Computed values

## the aqueous cleavage of the Ga-O bond of Ga(OH)2(H2O)-OSn(OH)3 (a cluster model of an oxide of In, Ga, Zn or Sn, such as IGZO or ITO) by water, 3 further explicit waters, in pure water, hydrolysis
B3LYP-D4/C-PCM results
remark: this method missed its lab check; the metal has fewer neighbors than in many solids, so may react far more easily than its film; the metal may hold too few waters; ωB97M-V's barriers on metals are below measured ones; forms with a further bridge, which can be much lower, were left out
Gibbs free energy increase at 25 °C between the two points that define the ωB97M-V barrier: 34.5 kJ mol⁻¹

## F⁻-induced Si–C bond scission in Si(OH)3–CH3 (low-k SiCOH cluster model) in aqueous solution, etchant 1 mol dm⁻³, 1 additional explicit solvent water, associative mechanism
B3LYP-D4/C-PCM results
remark: this method missed its lab check; B3LYP-D4 and ωB97M-V disagree, so the saddle may be misplaced; with so few waters the barrier may be far off
Gibbs free energy increase at 25 °C between the two points that define the ωB97M-V barrier: 171.2 kJ mol⁻¹

## cleavage of the Si–O bond by H2O2 (O–O bond retained) in water for the SiF3-OSiH3 cluster model of SiO2, 3 additional explicit H₂O, etchant at 1 mol L⁻¹, associative reaction path
B3LYP-D4/C-PCM results
remark: this method missed its lab check
Gibbs free energy increase at 25 °C between the two points that define the ωB97M-V barrier: 67.7 kJ mol⁻¹

## H3PO4-induced Nb–N bond rupture in the oxidized niobium nitride surface model NbO(OH)2-NHNbO(OH)2 under aqueous conditions, 1 M etchant, 3 more waters treated explicitly, bond from the metal to the incoming group forms first
B3LYP-D4/C-PCM results
remark: this method missed its lab check; the metal has fewer neighbors than in many solids, so may react far more easily than its film; the metal may hold too few waters; ωB97M-V's barriers on metals are below measured ones; forms with a further bridge, which can be much lower, were left out
Gibbs free energy increase at 25 °C between the two points that define the ωB97M-V barrier: 41.5 kJ mol⁻¹

## hydrolytic cleavage of the zirconium–oxygen bond of the ZrO2 model compound Zr(OH)F2-OZr(OH)3 by H3O⁺ in aqueous acid, 3 additional explicit water molecules, 1 M etchant, hydrolysis
B3LYP-D4/C-PCM results
remark: this method missed its lab check; the metal has fewer neighbors than in many solids, so may react far more easily than its film; the metal may hold too few waters; ωB97M-V's barriers on metals are below measured ones; forms with a further bridge, which can be much lower, were left out
Gibbs free energy increase at 25 °C between the two points that define the ωB97M-V barrier: 55.2 kJ mol⁻¹

## aqueous cleavage of the Si-Si bond of Si(OH)3-SiH2CH3 (a cluster model of carbon-doped silicon) by HF, 3 additional explicit H₂O, etchant at 1 mol L⁻¹, associative reaction path
B3LYP-D4/C-PCM results
remark: this method missed its lab check
Gibbs free energy increase at 25 °C between the two points that define the ωB97M-V barrier: 123.4 kJ mol⁻¹

## HF2⁻-mediated Si–N bond breaking in the SiF3-N(SiH3)2 cluster model of silicon nitride in water, etchant 1 mol dm⁻³, 1 additional explicit solvent water, associative mechanism
B3LYP-D4/C-PCM results
remark: this method missed its lab check; with so few waters the barrier may be far off; ωB97M-V's Si-N barriers are far below those from measured etch rates
Gibbs free energy increase at 25 °C between the two points that define the ωB97M-V barrier: 53.0 kJ mol⁻¹

## the aqueous cleavage of the Ga-As bond of Ga(OH)2(H2O)-AsH2 (a cluster model of GaAs) by acetic acid, 3 further explicit waters, etchant at 1 mol/L, a path on which the metal first binds the new group
B3LYP-D4/C-PCM results
remark: this method missed its lab check; the metal has fewer neighbors than in many solids, so may react far more easily than its film; the metal may hold too few waters; ωB97M-V's barriers on metals are below measured ones
Gibbs free energy increase at 25 °C between the two points that define the ωB97M-V barrier: 66.5 kJ mol⁻¹

## the aqueous cleavage of the Si-Si bond of SiF3-SiH3 (a cluster model of silicon) by water (helped by NH3), 3 further explicit waters, etchant at 1 mol/L, associative path
B3LYP-D4/C-PCM results
remark: this method missed its lab check
Gibbs free energy increase at 25 °C between the two points that define the ωB97M-V barrier: 90.2 kJ mol⁻¹

## the aqueous cleavage of the Si-H bond of Si(SiH3)2(OH)-H (a cluster model of silicon) by acid hydrolysis with H3O⁺, 3 further explicit waters, etchant at 1 mol/L, direct path with no adduct
B3LYP-D4/C-PCM results
remark: this method missed its lab check; probably too high, as the hydronium must stay beside the bond
Gibbs free energy increase at 25 °C between the two points that define the ωB97M-V barrier: 121.0 kJ mol⁻¹

## Si(SiH3)2(OH)-H + H2O2 + NH3 reaction in water oxidizing the Si-H bond (silicon cluster model), 3 additional explicit water molecules, 1 M preassociated etchant, stepwise oxidation
B3LYP-D4/C-PCM results
remark: this method missed its lab check
Gibbs free energy increase at 25 °C between the two points that define the ωB97M-V barrier: 87.0 kJ mol⁻¹

## cleavage of the Zr–O bond by aqueous H2PO4⁻ in the Zr(OH)3-OZr(OH)3 cluster model of ZrO2, 1 M etchant, 3 more waters treated explicitly, bond from the metal to the incoming group forms first
B3LYP-D4/C-PCM results
remark: this method missed its lab check; the metal has fewer neighbors than in many solids, so may react far more easily than its film; the metal may hold too few waters; ωB97M-V's barriers on metals are below measured ones; forms with a further bridge, which can be much lower, were left out
Gibbs free energy increase at 25 °C between the two points that define the ωB97M-V barrier: 42.8 kJ mol⁻¹

## the aqueous cleavage of the Sn-N bond of SnF3-NHSn(OH)3 (a cluster model of the oxidised surface of a nitride of Sn) by H3PO4, 3 further explicit waters, etchant at 1 mol/L, a path on which the metal first binds the new group
B3LYP-D4/C-PCM results
remark: this method missed its lab check; the metal has fewer neighbors than in many solids, so may react far more easily than its film; the metal may hold too few waters; ωB97M-V's barriers on metals are below measured ones; forms with a further bridge, which can be much lower, were left out
Gibbs free energy increase at 25 °C between the two points that define the ωB97M-V barrier: 95.8 kJ mol⁻¹

## hydrolytic cleavage of the Si-C bond in aqueous Si(OH)3-CH3 (a cluster representing a low-k OSG dielectric), 1 extra explicit H2O, pure water, direct path, no adduct
B3LYP-D4/C-PCM results
remark: this method missed its lab check
Gibbs free energy increase at 25 °C between the two points that define the ωB97M-V barrier: 225.8 kJ mol⁻¹

## cleavage of the Si–O bond by aqueous HF2⁻ in the Si(OH)3-OSi(OSiH3)3 cluster model of SiO2, 3 additional explicit H₂O, etchant at 1 mol L⁻¹, associative reaction path
B3LYP-D4/C-PCM results
remark: this method missed its lab check
Gibbs free energy increase at 25 °C between the two points that define the ωB97M-V barrier: 59.1 kJ mol⁻¹

## Ge–N bond cleavage in GeF3-NH2 (a cluster model of the oxidized germanium nitride surface) by F⁻ in aqueous solution, 3 additional explicit H₂O, etchant at 1 mol L⁻¹, associative reaction path
B3LYP-D4/C-PCM results
remark: this method missed its lab check
Gibbs free energy increase at 25 °C between the two points that define the ωB97M-V barrier: 73.2 kJ mol⁻¹

## Si-Si bond cleavage in SiH(OH)2-SiH3 (a cluster model of silicon) by NH2O⁻ in aqueous solution, 3 additional explicit H₂O, etchant at 1 mol L⁻¹, associative reaction path
B3LYP-D4/C-PCM results
remark: this method missed its lab check
Gibbs free energy increase at 25 °C between the two points that define the ωB97M-V barrier: 45.7 kJ mol⁻¹

## HF2⁻/NH4⁺ etching of the Ge-H bond of the GeH2(SiH3)-H cluster (model for SiGe) in water, 3 extra explicit H2O, [preassociated etchant] = 1 M, direct route, no adduct
B3LYP-D4/C-PCM results
remark: this method missed its lab check; ωB97M-V's barriers for Ge and SiGe are far above those from measured etch rates
Gibbs free energy increase at 25 °C between the two points that define the ωB97M-V barrier: 132.8 kJ mol⁻¹

## Si-N bond cleavage in SiF3-N(SiH3)2 (silicon nitride cluster model) by CH3COOH in water, 3 additional explicit H₂O, etchant at 1 mol L⁻¹, associative reaction path
B3LYP-D4/C-PCM results
remark: this method missed its lab check; another of the molecules may react from a side branch more easily; ωB97M-V's Si-N barriers are far below those from measured etch rates
Gibbs free energy increase at 25 °C between the two points that define the ωB97M-V barrier: 45.1 kJ mol⁻¹

## breaking of the Al-N bond in [Al(OH)3-NH2]⁻ (a model cluster for AlN under alkaline conditions) by HF in aqueous solution, 1 M etchant, 3 more waters treated explicitly, bond from the metal to the incoming group forms first
B3LYP-D4/C-PCM results
remark: this method missed its lab check; the metal has fewer neighbors than in many solids, so may react far more easily than its film; the metal may hold too few waters; ωB97M-V's barriers on metals are below measured ones
Gibbs free energy increase at 25 °C between the two points that define the ωB97M-V barrier: 13.7 kJ mol⁻¹

## HF2⁻-mediated Si–N bond breaking in the Si(NH2)2(OH)-NHSiH3 cluster model of silicon nitride in water, 6 additional explicit H₂O, etchant at 1 mol L⁻¹, associative reaction path
B3LYP-D4/C-PCM results
remark: this method missed its lab check; probably overstates the barrier, as another protonated group would leave first; a lower path may exist; ωB97M-V's Si-N barriers are far below those from measured etch rates
Gibbs free energy increase at 25 °C between the two points that define the ωB97M-V barrier: 58.6 kJ mol⁻¹

## H2O2-induced Si–C bond oxidation in aqueous medium for a cluster mimicking low-k SiOC:H (Si(OH)F2-CH3), with 3 extra water molecules treated explicitly, 1 mol L⁻¹ etchant, oxidation via a multistep mechanism
B3LYP-D4/C-PCM results
remark: this method missed its lab check
Gibbs free energy increase at 25 °C between the two points that define the ωB97M-V barrier: 125.8 kJ mol⁻¹

## hydrolytic cleavage of the silicon–oxygen bond of the SiO2 model compound Si(OH)2F-OSi(OH)3 by H3O⁺ in aqueous acid, 2 additional explicit H₂O, etchant at 1 mol L⁻¹, associative reaction path
B3LYP-D4/C-PCM results
remark: this method missed its lab check; probably too high, as the hydronium must stay beside the bond
Gibbs free energy increase at 25 °C between the two points that define the ωB97M-V barrier: 89.8 kJ mol⁻¹

## aqueous oxidation of the Si-Si bond of SiF3-SiH3 (a silicon cluster model) by H2O2 with F⁻, 3 additional explicit water molecules, 1 M preassociated etchant, stepwise oxidation
B3LYP-D4/C-PCM results
remark: this method missed its lab check
Gibbs free energy increase at 25 °C between the two points that define the ωB97M-V barrier: 46.1 kJ mol⁻¹